crystal, space group, system, theory, remark, result
"Si(100)-(2×1), with one OH and one H on each dimer, and every OH on the same side of the row", -, "F atom (bonded to Ta; F-Ta 1.85 Å) of intact adsorbed TaF5, coverage 0.85 per nm²", r²SCAN ΔSCF on r²SCAN+rVV10 geometries, "not checked against measurements; the surface is metastable, as it has a lower form", "ΔBE_i(F 1s) vs. gas-phase TaF5 (F bonded to Ta), mean over 5 such atoms -0.82 eV"
"indium zinc oxide (amorphous, 1 In per 2 Zn)", -, "O atom (bonded to 1 In and 3 Zn; 2.72 Å from the defect) at an O vacancy holding two H (charge 0; as two H on metals; the missing O was bonded to 1 In and 3 Zn; nearest metals Zn at 1.9 Å, Zn at 2.0 Å, In at 2.1 Å, Zn at 2.7 Å and Zn at 2.9 Å)", DFT (r2SCAN), such values missed their lab check; a learned potential made the glass, ¹⁷O quadrupolar coupling constant C_Q -3.16 MHz; EFG asymmetry parameter η 0.59
reaction Rh(acac)(cod)* → Rh(CH3C(O)CHC(CH2)O)(cod)* + H* on Rh(111) precovered with 7.6 O per nm², -, "1.57 nm² cell, acac: acetylacetonate, cod: 1,5-cyclooctadiene", harmonic transition-state theory on RPBE//rev-vdW-DF2, "the layer rearranges into a higher form than its reference, and a lower one may exist; the layer has a lower arrangement that the search missed; the search may have missed a lower arrangement of the layer; may be too fast, as any rise to the separated fragments isn't counted; the reactant is unbound in this method, so this means little", log10 of the rate constant of the forward reaction in s⁻¹ at 200 °C -4.6; log10 of the rate constant of the forward reaction in s⁻¹ at 300 °C -1.8; log10 of the rate constant of the forward reaction in s⁻¹ at 400 °C 0.2
"indium gallium oxide (amorphous, 2 In per 1 Ga)", -, "In atom (with a share of the trapped electrons; neighbours O at 2.24, 2.24, 2.27, 2.35 and 2.36 Å; nearest metal In at 2.97 Å; 2.15 Å from the defect) at an O vacancy (charge 0; the missing O was bonded to 4 In; nearest metals In at 1.6 Å, In at 2.2 Å, In at 2.2 Å, In at 2.6 Å and In at 3.6 Å)", LAK ΔSCF on r²SCAN geometries, not checked against measurements; a learned potential made the glass, XPS chemical shift ΔEb of the In 3d level relative to its mean in the defect-free film 0.04 eV
Ca-doped rocksalt ZnO with 41.7% of the cation sites substituted, -, "stress-free, one quasi-random Zn28Ca20O48 cell", r²SCAN+rVV10, the same calculation in HSE06 missed its lab check, calculated energy band gap (counting any defect levels) 2.53 eV
"surface reaction Al(CH3)2ClI* → Al(CH3)2Cl* + I* over η2-CuAl(001) (Al/Cu termination, b < c < a setting)", -, -, harmonic transition-state theory on rev-vdW-DF2, this method missed its lab check on barriers, "log10 of the rate constant of the forward reaction in s⁻¹ at 200 °C 8.3; log10 of the rate constant of the forward reaction in s⁻¹ at 300 °C 9.1; log10 of the rate constant of the forward reaction in s⁻¹ at 400 °C 9.6; log10 kb (s⁻¹ per site, unit coverages) at 300 °C 6.2"
product complex for the gas-phase ligand-exchange reaction MoCl5 + In(CH3)3 → Mo(CH3)Cl4 + In(CH3)2Cl, -, doublet, ωB97X-D3(BJ), -, d(Mo–Cl) for the bond broken by the reaction 2.57 angstrom; Mayer bond order (MBO) of the Mo–Cl bond cleaved during the reaction 0.63; d(In–C) for the bond broken by the reaction 3.71 angstrom; Mayer bond order (MBO) of the In–C bond cleaved during the reaction 0.00; Mo-C bond distance (bond that forms during the reaction) 2.12 angstrom; MBO(Mo–C) for the bond formed during the reaction 1.11
reaction Ru(EtCp)(dmpd)* + O* → Ru(cyclo[C(CH2CH3)CCHCHCH])(dmpd)* + OH* on Ru(10-15) precovered with 5.9 O per nm², -, "1.69 nm² cell, dmpd: 2,4-dimethylpentadienyl", RPBE//rev-vdW-DF2, "the layer rearranges into a higher form than its reference, and a lower one may exist; the barrier may be far too high, as the path may not begin at the reactant's lowest pose; the search may have missed a lower arrangement of the layer", activation barrier with respect to the separately adsorbed reactants 2.45 eV
monoclinic hafnium(IV) oxide, P2_1/c, "nickel at an interstitial site (Ni_i), net spin 0 μB at charge +2 and 1 μB at charge +1", DD-r²SCAN, "a lower electronic state was found; the host also self-traps holes; such barriers missed their lab check, and real ones can be far lower", "height of the crossing point above the initial-state minimum in the configuration coordinate diagram, hole capture at q = +1 0.57 eV; Marcus barrier height for hole trapping at the defect with charge +1 0.51 eV"
"gallium zinc oxide (amorphous, 1 Ga per 5 Zn)", -, "O atom (bonded to 1 Ga and 2 Zn; 2.81 Å from the defect) at an O vacancy holding two H (charge 0; as two H on metals; the missing O was bonded to 1 Ga and 3 Zn; nearest metals Ga at 1.8 Å, Zn at 2.0 Å, Zn at 2.7 Å, Zn at 2.8 Å and Zn at 3.1 Å)", LAK on r²SCAN geometries, such values missed their lab check; a learned potential made the glass, ¹⁷O quadrupolar coupling constant C_Q 4.62 MHz
wurtzite ZnO, P63mc, "Rh on Zn's site, in its lowest form at each charge", hybrid DFT (HSE06), not checked against measurements, "variation in defect formation energy with Fermi level at the top of the valence band, charge state +2, isotropic volume change of -1.5% 138 meV; variation in defect formation energy with Fermi level at the top of the valence band, charge state +2, isotropic volume change of +1.5% -139 meV; change in defect formation energy at -2% biaxial strain in the (001) plane for charge state +2, with the Fermi level at the VBM 343 meV; change in defect formation energy at +2% biaxial strain in the (001) plane for charge state +2, with the Fermi level at the VBM -363 meV; strain-induced shift in formation energy for the lowest-energy defect orientation, uniaxial stress along [100], -1% strain, q = +2, EF = E_VBM 57 meV; strain-induced shift in formation energy for the lowest-energy defect orientation, uniaxial stress along [100], +1% strain, q = +2, EF = E_VBM -56 meV"
2H-tungsten(IV) selenide, -, "phosphorus–vacancy defect pair (P_Se–V_W), 2H polytype, at the measured lattice, charge -2, C1 but nearly Cs symmetry, atom: the defect's P, with 1 Se and 2 W as neighbours", DFT (r2SCAN), the ground state's spin is unsure; may depend on the cell's size and k-points, "ωE (stiffest axis, all other atoms clamped) 370 cm^-1; second-highest vibrational wavenumber from the single-atom partial Hessian (all other atoms frozen) 302 cm^-1; ν̃_E (softest axis, all other atoms fixed) 176 cm^-1"
alpha-Al2O3, R-3c, "Y on Al's site next to Y on Al's site, charge +2, spin 1, about C1 symmetry, nucleus: Y with 9 O at 2.04 to 2.91 Å, part of the defect, 6.14 Å from the atom with the most spin", PBEsol on HSE06 geometries, the isotropic part lacks core polarization, A_iso(⁸⁹Y) 1.32 MHz; ⁸⁹Y uniaxial hyperfine constant (A∥ − a_iso)/2 -0.71 MHz
orthorhombic molybdenum hemicarbide, Pbcn, "sodium incorporated on the molybdenum sublattice (Na_Mo), rich limits set by the pure elements or spontaneous vacancies, ignoring other compounds", optB86b-vdW on r²SCAN geometries, not checked against measurements, "Na impurity formation energy in the Mo-rich limit, referenced to bulk Na 2.63 eV; Na impurity formation energy in the C-rich limit, referenced to bulk Na 2.35 eV"
InGaZnO4 (R3m) with Ta on 11.1% of the Zn sites (1.4×10²¹ cm⁻³), -, "crystal with Ga and Zn in separate layers, periodic array of neutral dopants, at the undoped r2SCAN lattice, site symmetry m, no spin-orbit coupling", TASK on r²SCAN geometries, "not checked against measurements; another form is close in energy, and other methods may prefer it; one dopant per cell can't show mixed charge states", number of conduction electrons per impurity atom 2
the gas-phase ion-pair formation e⁻ + Sn(tBu)(NMe2) → Sn(tBu)⁻ + NMe2⁺ (rearranged) + e⁻, -, -, r²SCAN-D4//ωB97X-D3(BJ), not checked against measurements, 0 K thermochemical threshold energy 7.26 eV